Formula  System  Functional  Result
gaseous SnCl3(NH2)  -  PBE0-D3(BJ)  permanent electric dipole moment 2.46 D; highest occupied molecular orbital (HOMO) energy -8.63 eV; calculated energy difference between the LUMO and the HOMO 6.19 eV; zero-point energy (ZPE) 76.0 kJ mol⁻¹; molar entropy under standard conditions of pressure, 298 K 393 J/(mol K); harmonic frequency of the strongest IR band 560 cm⁻¹
gaseous InH3  -  PBE0-D3(BJ)  permanent electric dipole moment 0.00 D; highest occupied molecular orbital (HOMO) energy -8.17 eV; calculated energy difference between the LUMO and the HOMO 6.27 eV; zero-point energy (ZPE) 43.5 kJ mol⁻¹; molar entropy under standard conditions of pressure, 298 K 229 J/(mol K); harmonic frequency of the strongest IR band 1812 cm⁻¹
gaseous Ir(CH3)Cl2  -  ωB97X-D3(BJ)  net dipole moment 1.27 D
gaseous SiMe2(SiMe3)  name: dimethyl(trimethylsilyl)silicon  ωB97M-V without VV10//ωB97X-D3(BJ)  net dipole moment 0.58 D
gaseous MoO(OSiCl(OSiH3)2)Cl3  -  ωB97X-D3(BJ)  net dipole moment 2.42 D
gaseous LaCl2  -  PBE0-D3(BJ)  permanent electric dipole moment 4.86 D; highest occupied molecular orbital (HOMO) energy -4.35 eV; calculated energy difference between the LUMO and the HOMO 2.19 eV; zero-point energy (ZPE) 4.2 kJ mol⁻¹; molar entropy under standard conditions of pressure, 298 K 317 J/(mol K); harmonic frequency of the strongest IR band 323 cm⁻¹
single gas-phase pair of neutral H and Br atoms  lowest state found, a positive value means Br is the positive end of the dipole  scalar-relativistic r²SCAN  dipole moment μ at an interatomic distance of 0.25 Å -0.22 D; dipole moment μ at an interatomic distance of 0.3 Å -0.28 D; dipole moment μ at an interatomic distance of 0.35 Å -0.35 D; dipole moment μ at an interatomic distance of 0.4 Å -0.44 D; dipole moment μ at an interatomic distance of 0.45 Å -0.53 D; dipole moment μ at an interatomic distance of 0.5 Å -0.61 D
gaseous MoH(BH2O)Cl3  -  ωB97X-V  net dipole moment 3.64 D
gaseous Hf(OSi(OSiH3)3)Cl3  -  ωB97X-D3(BJ)  net dipole moment 1.79 D
gaseous Zn(NHMe)2  -  PBE0-D3(BJ)  permanent electric dipole moment 0.67 D; highest occupied molecular orbital (HOMO) energy -6.06 eV; calculated energy difference between the LUMO and the HOMO 5.59 eV; zero-point energy (ZPE) 280.6 kJ mol⁻¹; molar entropy under standard conditions of pressure, 298 K 377 J/(mol K); harmonic frequency of the strongest IR band 2983 cm⁻¹
gaseous Si(iPr)Cl3  name: trichloro(isopropyl)silane  ωB97M-V without VV10//ωB97X-D3(BJ)  net dipole moment 2.15 D
gaseous Zn(SiMe3)2  -  PBE0-D3(BJ)  permanent electric dipole moment 0.00 D; highest occupied molecular orbital (HOMO) energy -5.70 eV; calculated energy difference between the LUMO and the HOMO 4.65 eV; zero-point energy (ZPE) 583.2 kJ mol⁻¹; molar entropy under standard conditions of pressure, 298 K 553 J/(mol K); harmonic frequency of the strongest IR band 852 cm⁻¹
single gas-phase pair of neutral Ni and Lu atoms  lowest state found, a positive value means Lu is the positive end of the dipole  scalar-relativistic r²SCAN  dipole moment μ at an interatomic distance of 0.7 Å 5.24 D; dipole moment μ at an interatomic distance of 0.8 Å 4.23 D; dipole moment μ at an interatomic distance of 0.9 Å 3.11 D; dipole moment μ at an interatomic distance of 1 Å 3.12 D; dipole moment μ at an interatomic distance of 1.1 Å 3.13 D; dipole moment μ at an interatomic distance of 1.2 Å 3.06 D
gaseous As(CF3)Cl2  -  PBE0-D3(BJ)  permanent electric dipole moment 1.52 D; highest occupied molecular orbital (HOMO) energy -8.46 eV; calculated energy difference between the LUMO and the HOMO 6.41 eV; zero-point energy (ZPE) 44.5 kJ mol⁻¹; molar entropy under standard conditions of pressure, 298 K 385 J/(mol K); harmonic frequency of the strongest IR band 1144 cm⁻¹
single gas-phase pair of neutral Tc and Bi atoms  lowest state found, a positive value means Bi is the positive end of the dipole  scalar-relativistic r²SCAN  dipole moment μ at an interatomic distance of 1.5 Å 1.02 D; dipole moment μ at an interatomic distance of 1.6 Å 0.46 D; dipole moment μ at an interatomic distance of 1.8 Å -1.02 D; dipole moment μ at an interatomic distance of 2 Å -1.03 D; dipole moment μ at an interatomic distance of 2.2 Å -2.01 D; dipole moment μ at an interatomic distance of 2.4 Å -2.32 D
gaseous MoH(SiH3O)Cl3  -  ωB97X-D3(BJ)  net dipole moment 3.99 D
gaseous Zr(OMe)3(OiPr)  -  PBE0-D3(BJ)  permanent electric dipole moment 0.20 D; highest occupied molecular orbital (HOMO) energy -7.47 eV; calculated energy difference between the LUMO and the HOMO 7.19 eV; zero-point energy (ZPE) 581.6 kJ mol⁻¹; molar entropy under standard conditions of pressure, 298 K 591 J/(mol K); harmonic frequency of the strongest IR band 1214 cm⁻¹
gaseous Ga(NMe2)3  name: tris(dimethylamido)gallium  ωB97M-V without VV10//ωB97X-D3(BJ)  net dipole moment 0.00 D
gaseous C2H3Cl  name: chloroethylene  ωB97M-V without VV10//ωB97X-D3(BJ)  net dipole moment 1.43 D; static isotropic electronic polarizability α_iso 6.16 Å3
gaseous Mo(NtBu)2Et2  -  PBE0-D3(BJ)  permanent electric dipole moment 0.69 D; highest occupied molecular orbital (HOMO) energy -6.31 eV; calculated energy difference between the LUMO and the HOMO 5.08 eV; zero-point energy (ZPE) 1001.7 kJ mol⁻¹; molar entropy under standard conditions of pressure, 298 K 638 J/(mol K); harmonic frequency of the strongest IR band 1278 cm⁻¹
gaseous Ir(Me-amd)(C2H4)2  Me-amd: N,N'-dimethylacetamidinato  PBE0-D3(BJ)  permanent electric dipole moment 3.35 D; highest occupied molecular orbital (HOMO) energy -5.46 eV; calculated energy difference between the LUMO and the HOMO 4.57 eV; zero-point energy (ZPE) 631.6 kJ mol⁻¹; molar entropy under standard conditions of pressure, 298 K 510 J/(mol K); harmonic frequency of the strongest IR band 2996 cm⁻¹
gaseous GeMe3Et  name: ethyltrimethylgermane  ωB97M-V without VV10//ωB97X-D3(BJ)  net dipole moment 0.10 D
single gas-phase pair of neutral Si and Mn atoms  lowest state found, a positive value means Mn is the positive end of the dipole  scalar-relativistic r²SCAN  dipole moment μ at an interatomic distance of 1 Å 2.47 D; dipole moment μ at an interatomic distance of 1.1 Å 2.48 D; dipole moment μ at an interatomic distance of 1.2 Å 1.54 D; dipole moment μ at an interatomic distance of 1.3 Å -0.19 D; dipole moment μ at an interatomic distance of 1.4 Å 0.47 D; dipole moment μ at an interatomic distance of 1.5 Å 1.08 D
gaseous TiPh(OMe)3  -  PBE0-D3(BJ)  permanent electric dipole moment 2.02 D; highest occupied molecular orbital (HOMO) energy -6.84 eV; calculated energy difference between the LUMO and the HOMO 5.80 eV; zero-point energy (ZPE) 564.9 kJ mol⁻¹; molar entropy under standard conditions of pressure, 298 K 575 J/(mol K); harmonic frequency of the strongest IR band 1204 cm⁻¹
single gas-phase pair of neutral Zr and Os atoms  lowest state found, a positive value means Os is the positive end of the dipole  scalar-relativistic r²SCAN  dipole moment μ at an interatomic distance of 1.4 Å -3.27 D; dipole moment μ at an interatomic distance of 1.5 Å -3.42 D; dipole moment μ at an interatomic distance of 1.6 Å -3.73 D; dipole moment μ at an interatomic distance of 1.8 Å -3.91 D; dipole moment μ at an interatomic distance of 2 Å -4.26 D
an isolated pair of neutral F and Si atoms  lowest electronic state found, positive if the Si end is positive  scalar-relativistic r²SCAN  dipole moment μ at an interatomic distance of 0.8 Å -2.00 D; dipole moment μ at an interatomic distance of 0.9 Å -2.14 D; dipole moment μ at an interatomic distance of 1 Å -2.02 D; dipole moment μ at an interatomic distance of 1.1 Å -1.77 D; dipole moment μ at an interatomic distance of 1.2 Å -1.41 D; dipole moment μ at an interatomic distance of 1.3 Å -0.97 D
gaseous IF3  name: iodine trifluoride  ωB97M-V without VV10//ωB97X-D3(BJ)  net dipole moment 2.14 D
gaseous MgCp(SMe)  -  PBE0-D3(BJ)  permanent electric dipole moment 2.30 D; highest occupied molecular orbital (HOMO) energy -6.12 eV; calculated energy difference between the LUMO and the HOMO 5.47 eV; zero-point energy (ZPE) 322.0 kJ mol⁻¹; molar entropy under standard conditions of pressure, 298 K 406 J/(mol K); harmonic frequency of the strongest IR band 806 cm⁻¹
gaseous SiH3(SMe)  -  PBE0-D3(BJ)  permanent electric dipole moment 1.43 D; highest occupied molecular orbital (HOMO) energy -6.96 eV; calculated energy difference between the LUMO and the HOMO 6.67 eV; zero-point energy (ZPE) 167.4 kJ mol⁻¹; molar entropy under standard conditions of pressure, 298 K 311 J/(mol K); harmonic frequency of the strongest IR band 909 cm⁻¹
gaseous Al(CH2CHCH2)(CH3)2  -  PBE0-D3(BJ)  molecular dipole 0.73 D; highest occupied molecular orbital energy -6.56 eV; calculated ε_LUMO − ε_HOMO 5.96 eV; zero-point energy (ZPE) 370.7 kJ mol⁻¹; molar entropy in the standard state at 298 K 398 J/(mol K)
gaseous TiCl(OMe)3  -  PBE0-D3(BJ)  permanent electric dipole moment 3.94 D; highest occupied molecular orbital (HOMO) energy -8.10 eV; calculated energy difference between the LUMO and the HOMO 6.88 eV; zero-point energy (ZPE) 332.5 kJ mol⁻¹; molar entropy under standard conditions of pressure, 298 K 481 J/(mol K); harmonic frequency of the strongest IR band 1192 cm⁻¹
single gas-phase pair of neutral Fe and Te atoms  lowest state found, a positive value means Te is the positive end of the dipole  scalar-relativistic r²SCAN  dipole moment μ at an interatomic distance of 0.3 Å 2.05 D; dipole moment μ at an interatomic distance of 0.35 Å 0.89 D; dipole moment μ at an interatomic distance of 0.4 Å 1.83 D; dipole moment μ at an interatomic distance of 0.45 Å -0.40 D; dipole moment μ at an interatomic distance of 0.5 Å 0.09 D; dipole moment μ at an interatomic distance of 0.6 Å -0.13 D